DFT results

compound & theory & remark & energy of the substitutional Ag above the most stable state of Ag there [eV] & energy of the pair of substitutional Ag and a vacancy on Rh sites above the most stable state of Ag there [eV] & energy of the Ag interstitial or interstitialcy above the most stable state of Ag there [eV] \\
\hline
diffusion of silver along the Σ3 (112)[1-10] symmetrical tilt grain boundary in face-centered cubic rhodium & RPBE & the same calculation in r2SCAN missed its lab check & 0.00 & 1.05 & 2.48 \\